Computed values

| Compound | Space group | Method | Result |
|---|---|---|---|
| Hf₂MgZr₂ | Cmcm, No. 63 | r²SCAN | site moments (Zr) 0.18 μB |
| Mn4Pd7Pt | P-1 | r²SCAN | sizes of spin moments (with spin-orbit coupling, Mn) 4.10 μB |
| SSc₂Se₂ | C2/m, No. 12 | r²SCAN | hole mass (at 6° from the normal to the bc plane) 0.32 m_e; hole mass (along b) 0.68 m_e; hole mass (at 6° from c) 1.1 m_e |
| F₆IrK₃ | P2₁/c, No. 14 | r²SCAN | mean electron mass 6.90 m_e |
| BCa₂ClO₃ | P2₁/c, No. 14 | r²SCAN | nearest neighbours (B–O) 1.38 Å; nearest neighbours (Ca–O) 2.28 Å; nearest neighbours (Ca–Cl) 2.86 Å |
| S₄TaW | Amm2, No. 38 | r2SCAN+rVV10 | volume 18.9 Å³/atom |
| CaMg₈ | I4/mmm, No. 139 | r²SCAN | mean Bader basin volume (Ca) 16.6 Å³; mean Bader basin volume (Mg) 25.4 Å³ |
| CsF₄MgRb | I4mm, No. 107 | r2SCAN with spin–orbit coupling | valence spin splitting 0.00 meV; conduction spin splitting 0.00 meV |